O-decorated (11-23)[1-100] symmetric tilt grain boundary in hcp Ru, interstitially segregated, 1.21 solute atoms per square nanometre by r²SCAN => minimum O-Ru distance 2.00 Å, net atomic charge of the O solute from Bader analysis -1.00 e, dilation normal to the GB plane relative to the clean GB 0.08 Å